Computed values

We ran r2SCAN on Sr2Pt3CuZn4 (P-4m2) and found that its nearest neighbours (Cu–Zn) is 2.51 Å, its nearest neighbours (Pt–Zn) is 2.51 Å and its nearest neighbours (Sr–Pt) is 3.27 Å. We ran r²SCAN+rVV10 shifted to the HSE06 gap on Ra2HgO2I2 (C2/m) and found that its refractive index at long wavelengths is 2.03, its electronic permittivity is 4.13, its refractive index at 589 nm is 2.09, its birefringence at long wavelengths is 0.082, its birefringence at 589 nm is 0.089 and its Abbe number is 25.